cubic GdMg2Ag (Fm-3m)
functional: r2SCAN
elastic constant C11: 69.9 GPa
elastic constant C12: 40.2 GPa
elastic constant C44: 26.9 GPa

monoclinic ScZn11Ga (C2/m)
functional: r2SCAN
elastic constant C11: 137 GPa
elastic constant C12: 59.7 GPa
elastic constant C13: 66.4 GPa
elastic constant C22: 167 GPa
elastic constant C23: 66.8 GPa
elastic constant C33: 163 GPa

InP4N7 (Pmn21)
functional: r2SCAN
elastic constant C44: 83.6 GPa
elastic constant C55: 96.7 GPa
elastic constant C66: 95.3 GPa

triclinic C6H8F5NS (P-1)
functional: r2SCAN+rVV10
elastic constant C44: 6.6 GPa
elastic constant C55: 7.5 GPa
elastic constant C66: 9.8 GPa
elastic constant C14: -1.3 GPa
elastic constant C15: -1.7 GPa
elastic constant C16: 4.6 GPa

monoclinic C8H12Cl2CuN6 (P21/c)
functional: r2SCAN+rVV10
elastic constant C44: 7.2 GPa
elastic constant C55: 7.9 GPa
elastic constant C66: 13.3 GPa
elastic constant C15: 0.4 GPa
elastic constant C25: -1.2 GPa
elastic constant C35: -1.8 GPa

triclinic C5H5N2NaO4 (P-1)
functional: r2SCAN+rVV10
elastic constant C11: 26.8 GPa
elastic constant C12: 14.1 GPa
elastic constant C13: 7.7 GPa
elastic constant C22: 36.3 GPa
elastic constant C23: 21.6 GPa
elastic constant C33: 74.0 GPa

orthorhombic Ba4Mn3O7(BO3) (Amm2)
functional: r2SCAN+U
elastic constant C44: 52.7 GPa
elastic constant C55: 64.2 GPa
elastic constant C66: 66.3 GPa

orthorhombic BiNiTe (Pmn21)
functional: r2SCAN
elastic constant C44: 46.7 GPa
elastic constant C55: 33.1 GPa
elastic constant C66: 33.8 GPa

CrF2 (P21/c)
functional: r2SCAN+U
elastic constant C11: 94.8 GPa
elastic constant C12: 50.1 GPa
elastic constant C13: 58.5 GPa
elastic constant C22: 77.2 GPa
elastic constant C23: 63.9 GPa
elastic constant C33: 93.8 GPa

orthorhombic TaNbRuPt (Pmmm)
functional: r2SCAN
elastic constant C44: 129 GPa
elastic constant C55: 129 GPa
elastic constant C66: 125 GPa

tetragonal MnRh5Ga4 (P4/mmm)
functional: r2SCAN
elastic constant C11: 317 GPa
elastic constant C12: 151 GPa
elastic constant C13: 144 GPa
elastic constant C33: 315 GPa
elastic constant C44: 91.3 GPa
elastic constant C66: 98.0 GPa

tetragonal Cu9Ga2Ge (P4/mmm)
functional: r2SCAN
elastic constant C11: 190 GPa
elastic constant C12: 120 GPa
elastic constant C13: 129 GPa
elastic constant C33: 183 GPa
elastic constant C44: 76.2 GPa
elastic constant C66: 75.7 GPa

tetragonal Mg3In4Ga (I4/mmm)
functional: r2SCAN
elastic constant C11: 59.9 GPa
elastic constant C12: 42.9 GPa
elastic constant C13: 35.7 GPa
elastic constant C33: 74.8 GPa
elastic constant C44: 11.3 GPa
elastic constant C66: 15.8 GPa

Ni2IrZn (Pmm2)
functional: r2SCAN
elastic constant C11: 383 GPa
elastic constant C12: 155 GPa
elastic constant C13: 186 GPa
elastic constant C22: 390 GPa
elastic constant C23: 137 GPa
elastic constant C33: 351 GPa

ZrPt9Sn2 (P4/mmm)
functional: r2SCAN
elastic constant C11: 301 GPa
elastic constant C12: 189 GPa
elastic constant C13: 188 GPa
elastic constant C33: 294 GPa
elastic constant C44: 86.1 GPa
elastic constant C66: 95.6 GPa

LaInS3 (Pnma)
functional: r2SCAN
elastic constant C44: 45.4 GPa
elastic constant C55: 38.9 GPa
elastic constant C66: 41.3 GPa